[HSE06] AlGa₅P₄Sb₂ (space group Pmm2), (001) biaxial strain, ε = +0.75%: calculated band gap = 1.03 eV